Computed values

| compound | case | theory | remark | result |
|---|---|---|---|---|
| α-cristobalite SiO2(101) with 4.9 Si-H per nm² | recoil ejection of O from the surface, O atom 1.34 Å below the topmost atom, with 2 O-Si bonds to the surface, 12.53 eV recoil along the outward surface normal, 1.63 nm² cell, 0 K, single trajectory | r2SCAN molecular dynamics | - | restoring force on O at 74.47 fs 0.17 eV/Å; restoring force on O at 101.75 fs 0.07 eV/Å |
| bare amorphous HfO2 | recoil ejection of O from the surface, outermost O atom with 2 O-Hf bonds to the surface, 10.46 eV recoil along the outward surface normal, 1.19 nm² cell, 0 K, single trajectory | r2SCAN molecular dynamics | a learned potential made the glass | restoring force on O at 4.93 fs 5.39 eV/Å; restoring force on O at 10.66 fs 5.84 eV/Å; restoring force on O at 16.67 fs 3.75 eV/Å; restoring force on O at 25.9 fs 1.53 eV/Å; restoring force on O at 36.91 fs 0.99 eV/Å; restoring force on O at 49.61 fs 0.60 eV/Å |
| initially bare TiN(100), then modified (N replaced by O: 5.6 per nm²) | recoil ejection of O from the surface, O atom 0.16 Å below the topmost atom, with 5 O-Ti bonds to the surface, 9.549 eV recoil along the outward surface normal, 0.71 nm² cell, 0 K, single trajectory | r2SCAN molecular dynamics | - | restoring force on O at 49.33 fs 0.56 eV/Å; restoring force on O at 59.49 fs 0.28 eV/Å |
| W(110), with half a layer of O in threefold hollows (2×1) | recoil ejection of O from the surface, outermost O atom with 3 O-W bonds to the surface, 7.778 eV recoil along the outward surface normal, 1.13 nm² cell, 0 K, single trajectory | r2SCAN molecular dynamics | - | restoring force on O at 5.77 fs 5.32 eV/Å; restoring force on O at 12.93 fs 5.14 eV/Å; restoring force on O at 23.18 fs 1.85 eV/Å; restoring force on O at 34.59 fs 1.07 eV/Å; restoring force on O at 51.92 fs 0.45 eV/Å |
| bare wurtzite ZnO(10-10) | recoil ejection of O from the surface, outermost O atom with 3 O-Zn bonds to the surface, 7.07 eV recoil along the outward surface normal, 1.34 nm² cell, 0 K, single trajectory | r2SCAN molecular dynamics | - | restoring force on O at 82.11 fs 0.21 eV/Å |
| rearranged form of bare β-Ga2O3(010) | recoil ejection of O from the surface, kick along the outward normal to the O atom, which has 2 O-Ga bonds to the surface and is outermost, 1.37 nm² cell at 0 K, one trajectory after a recoil of 8.276 eV | r2SCAN molecular dynamics | - | restoring force on O at 5.54 fs 4.14 eV/Å; restoring force on O at 11.92 fs 4.66 eV/Å; restoring force on O at 19.72 fs 2.04 eV/Å; restoring force on O at 28.7 fs 1.76 eV/Å; restoring force on O at 40.56 fs 1.27 eV/Å; restoring force on O at 53.91 fs 0.80 eV/Å |